| compound | system | method | remark | log₁₀ of the equilibrium fractional surface coverage of the undissociated molecule at 250 °C, reactions excluded |
|---|---|---|---|---|
| bare ruthenium(0001) | bis(acetylacetonato)dicarbonylruthenium adsorbed on a full inhibitor layer of acetylacetone (enol) (bound by Hacac → C5H7O2* + ½ H2; 2.5 per nm²), 1.57 nm² cell, gas at 10 Pa | transition-state theory on r2SCAN+rVV10 | not checked against measurements; the adsorbed precursor has a lower state, perhaps behind a barrier; the inhibitors move aside, over an unknown barrier; with estimated vibrations | -3.8 |